First-principles data

crystal & symmetry & case & method & result \\
\hline
Fe2CoNi (1 1 0) & Pmmm & d_slab = 4.0 Å & GGA-PBEsol & density of states within about 0.2 eV of the Fermi level 1.021 states/eV per atom; spin polarisation near the Fermi level -60.53 %; largest spin moment on one atom 2.765 μB \\
ordered Mg0.5Zn0.5S0.5Se0.5 & Pm & - & GGA-PBEsol & mean distance from Zn to its 4 nearest neighbours 2.400 Å; mean distance from Mg to its 4 nearest neighbours 2.493 Å \\